Task: estimate the r2SCAN+rVV10 result for BaCaMgAs2 (Cmc21).
Answer: density ρ 4.18 g/cc, energy above the convex hull of competing phases -34 meV per atom and cohesive energy Ec 3.79 eV per atom

Q: What does r2SCAN+rVV10 give for BeLiP (P4/nmm)?
A: The density ρ is 2.00 g/cc, the energy above the convex hull of competing phases is -129 meV per atom and the cohesive energy Ec is 3.69 eV per atom.
Measurements on BeLiP (P4/nmm) find a density of 1.98 g/cm³ (anti-PbFCl type).